First-principles data

Co5WSi4 in P4/mmm, #123 was studied in PET-OMat-S (machine-learned potential), where its E_f equals -0.4 eV atom⁻¹.
Li2CN2 in I4/mmm was studied in MACE-MPA-0 (machine-learned potential), where its E_f equals -0.8 eV atom⁻¹.
MoSn2S3Se3 in R3 was studied in r²SCAN+rVV10, where its E_f equals -0.5 eV atom⁻¹.
Within rev-vdW-DF2, Mo3MnSe8 in R-3m is found to have an E_f of -0.4 eV atom⁻¹.
Within MACE-MPA-0 (machine-learned potential), Pt2AgCuAl6 in P3m1, #156 is found to have an E_f of -0.5 eV atom⁻¹.
Within r²SCAN, Cd4AsSe2I in Aem2, #39 is found to have an E_f of -0.6 eV atom⁻¹.
Co2NiGa in P4/mmm, #123 was studied in GGA-PBEsol, where its E_f equals -0.2 eV atom⁻¹.
Within rev-vdW-DF2, Au3CuSn3 in R-3 (remark: doubtful: it includes the strain energy of another functional's geometry) is found to have an E_f of -0.1 eV atom⁻¹.
Within DFT-LDA, MoRuAl in P-6m2, #187 is found to have an E_f of -0.1 eV atom⁻¹.
Within revTPSS, MgSc2Co in P4/mmm (remark: doubtful: the cell isn't fully relaxed) is found to have an E_f of -0.2 eV atom⁻¹.
Within r²SCAN+rVV10, Ge2TiSe2Te2 in C2/m, #12 (remark: doubtful: it includes the strain energy of another functional's geometry) is found to have an E_f of -0.3 eV atom⁻¹.
CdSnBr6 in P-3, #147 was studied in MACE-MPA-0 (machine-learned potential), where its E_f equals -0.9 eV atom⁻¹.